Simulation summary

Within vdW-DF2, the (10-10) surface plane of Ir2B3 [P6_3/mmc] (10.7 Å thick film) is found to have a work function of 5.44 eV.

Within DFT-HSE06, the (110) surface plane of CaNiGa2 [Cmcm] (3.7 Å thick film) is found to have a work function of 3.30 eV.

Within DFT-PBEsol, a (110) thin film of ordered Ba0.75Ca0.25 (approx. thickness 14 Å, Sr instead of the outermost Ba) is found to have a work function of 2.56 eV.

A nanosheet of NbW2Mo2S10 [Cm] (2 monolayers) was studied in r2SCAN+D3(BJ), where its work function equals 5.97 eV.

The (0001) surface plane of ZrZn3 [P6_3/mmc] (10.8 Å thick film) was studied in DFT-r2SCAN, where its work function equals 3.85 eV.

Within DFT-r2SCAN, the (10-11) surface of GaGeSb [R-3m] (14.5 Å film) is found to have a work function of 4.61 eV.

Within HSEsol, the (10-10) surface plane of V2Mo3Cr4 [P-3m1] (14.5 Å thick film) is found to have a work function of 4.17 eV.

The (10-10) surface of Cu7Zn2 [P-62m] (18.0 Å film) was studied in DFT-PBEsol, where its work function equals 4.81 eV.

The (010) surface plane of ZrTiNbN3 [C2/c] (4.7 Å thick film) was studied in DFT-r2SCAN, where its work function equals 2.92 eV.

Within DFT-PBEsol, the (100) surface of Rh5Pt2 [I4/mmm] (5.4 Å film) (remark: doubtful: the cells may differ in a second way, such as a distortion that only some of them made, so their differences needn't come from the stated change) is found to have a work function of 5.21 eV.

Within revTPSS, the (110) surface plane of Zr2Pt2GaSb [I-42d] (8.8 Å thick film) is found to have a work function of 3.87 eV.

The (100) surface plane of SrAuBi2 [P4/nmm] (9.5 Å thick film) was studied in DFT-HSE06, where its work function equals 3.64 eV.

Within DFT-r2SCAN, a (110) thin film of Ba3Zn2Ge4 (around 8 Å in thickness, indices relative to the ordered structure's axes, outermost Zn exchanged for Hg) is found to have a work function of 2.84 eV.

The (11-20) surface plane of LaAu2ZnAl2 [P-3m1] (4.4 Å thick film) was studied in WC, where its work function equals 3.85 eV.

A (100) film of CaAgCuSi2 (about 8 Å thick, with Pd for the outermost Ag) was studied in DFT-HSE06, where its work function equals 4.11 eV.

Within DFT-PBEsol, the (110) surface plane of RuPt2Ni2Al5 [P4mm] (6.4 Å thick film) is found to have a work function of 4.83 eV.

The (100) surface plane of SrMgHfPt2 [I-4m2] (6.5 Å thick film) was studied in r2SCAN+SOC, where its work function equals 3.49 eV.

Within DFT-r2SCAN, the (100) surface plane of Sc2Si3 [Fdd2] (9.0 Å thick film) is found to have a work function of 3.57 eV.

The neutral Va_Br defect in a sheet of Bi2O2ClBr (supercell of 24 atoms at an in-plane biaxial strain of -2%) was studied in DFT-PBEsol (remark: doubtful), where its work function equals 4.53 eV.

The (101) surface plane of YTi2Rh3 [P4/mmm] (8.8 Å thick film) was studied in MS-PBEl, where its work function equals 3.45 eV.

The (100) surface of ZrTiCu [P4/nmm] (6.1 Å film) was studied in r2SCAN+rVV10, where its work function equals 3.52 eV.

The (110) surface plane of HfTiMoCo [F-43m] (4.4 Å thick film) was studied in DFT-HSE06, where its work function equals 4.15 eV.

Within DFT-PBEsol, the (110) surface plane of Y3ScAg2 [P4/mmm] (10.1 Å thick film) is found to have a work function of 3.17 eV.

The (110) surface plane of half-Heusler ZrNiGe [F-43m] (6.2 Å thick film) was studied in rVV10, where its work function equals 4.24 eV.